When the aqueous equilibrium [Bi(H2O)8]³⁺ + C6H5N3 ⇌ [Bi(C6H5N3)(H2O)8]³⁺ (ligand, in any protonation state: benzotriazole) is calculated with ωB97M-V/SMD//B3LYP-D4 with no outer waters (remark: this method missed its lab check; the method's mean absolute error on like measurements is 8.1 log units), the decadic logarithm of the complexation constant at 25 °C is -2.5 and the standard molar Gibbs energy of reaction at 25 °C is 14.4 kJ mol⁻¹. When the complex formation equilibrium C₃H₄N₂ + [Ni(H₂O)₆]²⁺ ⇌ [Ni(C₃H₄N₂)(H₂O)₅]²⁺ + H₂O in aqueous medium (ligand, in any protonation state: imidazole) is calculated with ωB97M-V/SMD//B3LYP-D4 with no outer waters (remark: this method missed its lab check; the method's mean absolute error on like measurements is 8.1 log units), the decadic logarithm of the complexation constant at 25 °C is 5.5 and the standard molar Gibbs energy of reaction at 25 °C is -31.7 kJ mol⁻¹.